First-principles data

Calculations on Ag2InGaSeTe3 in P1 with r2SCANh (remark: doubtful: it includes the strain energy of another functional's geometry) yield a ΔH_mix relative to Ag2Ga2SeTe3 (C2) and Ag2In2SeTe3 (C2) of 1.388 meV/atom.